DFT results

Q: What does r²SCAN on r²SCAN+rVV10 geometries give for a surface N atom (bonded to H and 2 Si; 0.3 Å below the adsorbate-free surface's top heavy atom) beside reacted hexafluoroacetylacetone (enol) (split into C5HF6O2 (on N and Si) and H (on N)) on bare β-Si3N4(0001) (coverage 0.67 per nm²) (remark: the surface is metastable, as it has a lower form; other products may be lower)?
A: The ground-state Bader charge of N is -2.00 e and the final-state partial charge on N from Bader analysis, including the charge of the core hole is -1.57 e.

Task: estimate the HISS result for interstitial H near the Al2O3/GaAs(001) interface, the GaAs being As-terminated (GaAs side, 1.0 Å from interface 2, where Al2O3 meets the lower As-terminated (001) surface of GaAs, binds to 1 As in charge state +1 and to 1 As in charge state -1) (remark: one site in one model; a metastable level in HSE06; the same calculation in HSE06 missed its lab check).
Answer: trap energy E_T − E_V for the +1/0 transition, with respect to the GaAs valence band 1.58 eV and trap energy E_T − E_V for the 0/-1 transition, with respect to the GaAs valence band 0.75 eV

Q: What does r²SCAN+rVV10 give for an uncharged 180° domain wall in an SnS-type monolayer of Ge2STe (Ge and S above, Ge and Te below) (started between two rows, two walls per 10 cells) (remark: not checked against measurements; the wall may be at a saddle, and functionals differ widely)?
A: The DW energy E_DW (negative if the striped state is preferred) is 122.36 meV/Å, the w_DW from the steepest inter-row gradient is 3.6 Å and the maximum polar displacement between domain walls normalized to the single-domain value is 1.

Q: What does r²SCAN+rVV10 give for one Ga atom on free-standing monolayer 1H-MoS2 with one S vacancy in the upper face (where it lands from above)?
A: The shortest gallium–sulfur distance is 3.11 Å.

Q: What does r²SCAN+rVV10//rev-vdW-DF2 give for the reaction acac* → CH3C(CH)O* + CH3CO* on Co/Si-terminated CoSi2(110) (acac: acetylacetonate) (remark: the same calculation in rev-vdW-DF2 missed its lab check)?
A: The barrier height from the adsorbed reactant to the transition state is 0.64 eV.

Task: estimate the HSE06 hybrid DFT result for an erbium atom occupying a calcium lattice site (ErCa) in CaF2 (Fm-3m) (remark: a further charge may be stable; this method missed its lab check).
Answer: max. stable charge state q 1 e and lowest stable charge state 0.00 e

Task: estimate the TASK on r²SCAN geometries result for Zn2SnO4 (P4122) with Mo on 6.25% of the Sn sites (7.7×10²⁰ cm⁻³) (periodic array of neutral dopants, at the undoped r2SCAN lattice, no spin-orbit coupling) (remark: not checked against measurements).
Answer: E_V(doped) − E_V(undoped) with the host cores aligned -0.006 eV, Bloch character retained by the valence band edge 99 %, Mo character of the VBM 0.2 %, E_v(minority spin) − E_v(majority spin) 0.005 eV, host-core-aligned shift of the conduction band minimum (CBM) with doping 0.082 eV and band-unfolding weight of the CBM state 94 %

Task: estimate the PBEsol ΔSCF on r²SCAN+rVV10 geometries result for a C atom (bonded to 2 H and 2 C) of intact adsorbed (3-dimethylaminopropyl)dimethylindium on a-InGaZnO4 functionalized with OH at 6.9 groups/nm² (coverage 0.86 × 10¹⁴ cm⁻²) (remark: its lab check passed, but had no case like this; one small patch, and a learned potential made the glass; the surface is metastable, as it has a lower form; partly dissociated, with a bond stretched by over 18%; a bond of the surface opens).
Answer: binding energy E_b of the carbon 1s level with respect to the vacuum level of the surface without adsorbates (calibrated to one measured line) 289.54 eV

Q: What does r2SCAN meta-GGA give for Bi at the bcc Mo Σ5 (210)[001] symmetric tilt GB (energetically preferred site, 0.89 nm² of boundary area per solute atom)?
A: The solute-to-nearest-Mo distance for the Bi solute is 2.90 Å, the q_Bader of the Bi solute is -0.36 e and the Voronoi volume of the Bi solute is 19.8 Å^3.

Task: estimate the r²SCAN-D4//ωB97X-D3(BJ) result for the homogeneous gas reaction RhH(CO)4 + GeH2 → Rh(GeH3)(CO)4 (bond insertion) (remark: the same calculation in ωB97M-V missed its lab check on activation energies; a lower saddle may exist).
Answer: enthalpy of the singlet transition state relative to the separated reactants at 298 K -79.4 kJ mol⁻¹

Task: estimate the r²SCAN+rVV10 result for ZnEt2 adsorbed on hydroxylated tetragonal SrTiO3(001), SrO-ended, with 3.3 OH that bridge two Sr and 3.3 lattice OH per nm² (associative (non-dissociative) adsorption at 0.83 nm⁻²) (remark: the real surface's reconstruction is left out; the surface is metastable, as it has a lower form; a bond of the surface opens).
Answer: shortest C-Sr bond length between adsorbate and surface 2.86 Å, shortest Zn-O bond length between adsorbate and surface 2.04 Å and largest Zn-C bond length change upon adsorption 0.115 Å

Task: estimate the r²SCAN+rVV10 result for the etch step CH3Cl(g) → CH3 (on 1 As) + Cl (on 1 In) (CH3Cl breaking its C-Cl bond) on pristine In0.5Ga0.5As(110) (computational cell spanning 1.46 nm² in the surface plane) (remark: not checked against measurements; the alloy is an ordered stand-in).
Answer: intrinsic activation barrier (referenced to the adsorbed reactants) 0.62 eV, ΔE‡ measured from the separated reactants 0.04 eV, reverse barrier 1.53 eV and overall E_a (max. rise from any state to a later state) 0.62 eV